First-principles data

1. Ti2PtSe6 in C2/m, monoclinic, pressure: 1.5 GPa: vdW-DF-C09 density of states within about 0.2 eV of the Fermi level 0.216 states/eV per atom
2. Hf4MnFe3 in P4/mmm, tetragonal, pressure: 2 GPa: revTPSS net magnetic moment 0.04 μB per atom